Q: What does WC give for TiNbRu2 (space group P4/mmm, tetragonal) (remark: doubtful: it includes the strain energy of another functional's geometry)?
A: The formation energy per atom is -0.46 eV/atom.

Task: estimate the MS2 result for BaSrZr2O6 (space group Cmmm, orthorhombic) (remark: doubtful: it includes the strain energy of another functional's geometry).
Answer: formation energy per atom -3.48 eV/atom

Task: estimate the r²SCAN result for In3Ge2 (space group R-3m, rhombohedral) (remark: doubtful: it includes the strain energy of another functional's geometry).
Answer: formation energy per atom 0.29 eV/atom

Task: estimate the r²SCAN result for In5AlN6 (space group Pmm2, orthorhombic).
Answer: formation energy per atom -0.30 eV/atom

Q: What does PBE+U give for Eu4Pd13Au9 (space group P-6m2, hexagonal)?
A: The formation energy per atom is -0.29 eV/atom.

Task: estimate the vdW-DF-cx result for L12-ordered Fe3Pt (remark: doubtful: it includes the strain energy of another functional's geometry).
Answer: formation energy per atom -0.04 eV/atom

Q: What does PBE+D3(BJ) give for SnMoS4 (space group P-6m2, hexagonal)?
A: The formation energy per atom is -0.52 eV/atom.

Q: What does MACE-MPA-0 (machine-learned potential) give for CaYScO4 (space group I4mm, tetragonal)?
A: The formation energy per atom is -3.33 eV/atom.

Q: What does GGA-PBEsol give for CsHfF3 (space group Pm-3m, cubic)?
A: The formation energy per atom is -2.39 eV/atom.

Q: What does SevenNet-l3i5 (machine-learned potential) give for BiIn3PAs3 (space group Amm2, orthorhombic)?
A: The formation energy per atom is -0.07 eV/atom.

Q: What does PBE+D3(BJ) give for Nb2WMoS8 (space group Pmm2, orthorhombic)?
A: The formation energy per atom is -1.07 eV/atom.

Q: What does GGA-PBEsol give for Si3C2Ge (space group P3m1)?
A: The formation energy per atom is 0.17 eV/atom.

Task: estimate the DFT-LDA result for Ta4WCN4 (space group P3m1, trigonal).
Answer: formation energy per atom -1.15 eV/atom

Q: What does GGA-PBEsol give for WFe2 (space group P63/mmc, hexagonal) (remark: doubtful)?
A: The formation energy per atom is -0.09 eV/atom.

Task: estimate the SCAN result for Y2Sc3InN6 (space group Cm) (remark: doubtful: it includes the strain energy of another functional's geometry).
Answer: formation energy per atom -1.73 eV/atom

Task: estimate the GGA-PBEsol result for Mn2GaAlSn2 (space group P4mm, tetragonal).
Answer: formation energy per atom -0.08 eV/atom

Task: estimate the revTPSS result for HfWZr2Si4 (space group Pm, monoclinic) (remark: doubtful: it includes the strain energy of another functional's geometry).
Answer: formation energy per atom -0.74 eV/atom

Q: What does DFT-LDA give for TaMoS4 (space group P-6m2) (remark: doubtful: it includes the strain energy of another functional's geometry)?
A: The formation energy per atom is -1.14 eV/atom.

Task: estimate the MS2 result for W2Mo2Ge3Si5 (space group Pm, monoclinic) (remark: doubtful: it includes the strain energy of another functional's geometry).
Answer: formation energy per atom -0.22 eV/atom

Q: What does GGA-PBE give for GeZrO4 (space group P-4m2, tetragonal)?
A: The formation energy per atom is -2.29 eV/atom.

Task: estimate the SevenNet-0 (machine-learned potential) result for Sr2ZrTaO6 (space group P4/mmm, tetragonal).
Answer: formation energy per atom -3.05 eV/atom

Q: What does r2SCAN+D3(BJ) give for B2NP (space group P3m1, trigonal) (remark: doubtful)?
A: The formation energy per atom is 0.02 eV/atom.

Q: What does GGA-PBE give for Cs3TaNb2O9 (space group Cmmm, orthorhombic) (remark: doubtful: it includes the strain energy of another functional's geometry)?
A: The formation energy per atom is -2.27 eV/atom.

Task: estimate the SevenNet-0 (machine-learned potential) result for lithium niobate-type MgTiO3.
Answer: formation energy per atom -2.97 eV/atom
When MgTiO3 (R-3) is measured, the formation enthalpy is -1576.2 kJ/mol, or -3.2672 eV/atom.

Q: What does DFT-LDA give for wurtzite MgSe (space group P63mc, hexagonal)?
A: The formation energy per atom is -1.28 eV/atom.
Measurements on MgSe (phase not stated) find a formation enthalpy of -65.2 kcal/mol (298 K).

Task: estimate the r2SCAN+D3(BJ)-ATM result for GaBNP (space group P3m1).
Answer: formation energy per atom -0.53 eV/atom

Task: estimate the PET-MAD-S 1.6 (machine-learned potential) result for PbCdS2 (space group Pmn21, orthorhombic) (remark: doubtful: it relaxed to a cell whose proportions differ from the given one's by over 8%).
Answer: formation energy per atom -0.71 eV/atom

Task: estimate the GGA-PBE result for Pd2Au7Sn3 (space group P3m1, trigonal) (remark: doubtful: it includes the strain energy of another functional's geometry).
Answer: formation energy per atom -0.11 eV/atom

Q: What does SevenNet-0 (machine-learned potential) give for MnZn3 (space group Pm-3m, cubic) (remark: not the ground state)?
A: The formation energy per atom is 0.00 eV/atom.

Task: estimate the revTPSS result for alpha-CsSb (remark: doubtful: it includes the strain energy of another functional's geometry).
Answer: formation energy per atom -0.50 eV/atom

Q: What does PBE+D3(BJ) give for VSnSe4 (space group P-3m1, trigonal)?
A: The formation energy per atom is -0.44 eV/atom.

Q: What does r2SCAN+D3(BJ) give for Bi3As5O12 (space group P1, triclinic) (remark: doubtful: it includes the strain energy of another functional's geometry)?
A: The formation energy per atom is -1.31 eV/atom.